First-principles data

Task: estimate the MVS result for the hexagonal ZrCoZn (10-10) surface in P-62m (5.9 Å film).
Answer: density of states within about 0.2 eV of the Fermi level 0.857 states/eV per atom

Task: estimate the PET-OMAD-S (machine-learned potential) result for orthorhombic TaTi3Si4 in Cmc2_1.
Answer: bulk modulus 158 GPa

Task: estimate the HSE06 result for the rhombohedral CaYSeS (11-20) surface in R3m (5.9 Å film) (remark: doubtful: it includes the strain energy of another functional's geometry).
Answer: surface energy 0.97 J/m²

Q: What does PBEsol give for the monoclinic CaInO2Cl (100) surface in C2/m (16.2 Å film)?
A: The surface energy is 0.77 J/m².

Task: estimate the r2SCAN result for a (10-10)-oriented film of MgIn2As2 (about 10 Å thick (on the ordered crystal's own axes), with Al for the outermost In) (remark: doubtful).
Answer: density of states within about 0.2 eV of the Fermi level 0.540 states/eV per atom

Task: estimate the HSE06 result for a (11-20) film of Y3C (about 7 Å thick, with La for the outermost Y).
Answer: work function 2.45 eV

Q: What does N12 give for the neutral Ge vacancy (V_Ge) (site 9 of 11) in orthorhombic ordered Sn0.0625Ge0.9375 in Amm2 (32-atom cell, Sn-rich) (remark: doubtful: it includes the strain energy of another functional's geometry)?
A: The formation energy is 2.38 eV.

Task: estimate the PBEsol result for the (11-20) surface of BaSrTe2 in R3m (9.4 Å film).
Answer: surface energy 0.53 J/m²

Task: estimate the OFR2 result for hexagonal YZr11 in P6/mmm.
Answer: density of states within about 0.4 eV of the Fermi level 1.272 states/eV per atom

Task: estimate the PBEsol result for neutral Ne in an interstitial position (Ne_i) in trigonal CsScHgF6 in P312 (27-atom cell).
Answer: theoretical widest gap near the Fermi level 3.424 eV and theoretical gap between filled and empty levels 3.424 eV

Task: estimate the HSE06 result for the trigonal LaNiO6I (11-20) surface in P312 (7.8 Å film).
Answer: mean distance to the nearest neighbour 1.891 Å, distance between the film's outermost nuclei 6.534 Å and shortest distance between two atoms 1.806 Å

Task: estimate the HSEsol result for the neutral Pd vacancy (V_Pd) (site 3 of 4) in tetragonal Nb2PtPd9 in P4/mmm (24-atom cell).
Answer: density of states within about 0.4 eV of the Fermi level 0.344 states/eV per atom